DFT results

compound  symmetry  functional  result
GeV₂O₄F₂  Pnma, orthorhombic  r2SCAN+U  spacing between the uppermost valence band and the next one of like spin 0.00 eV
Ca₂MgRh₂In₃  Cm, monoclinic  DFT-r2SCAN  bulk modulus B 64 GPa